First-principles data

According to DFT (PBEsol), Al lattice sites left vacant at random in Ru2Al3 (space group I4/mmm) (3.0 defects per 100 lattice sites, i.e. 5% of the Al sublattice) has a ρ of 6.97 g/cm3 and a volumetric strain with respect to the ideal crystal with an equal number of sites (error bar of at least 0.5 percentage points) of -1.3 %.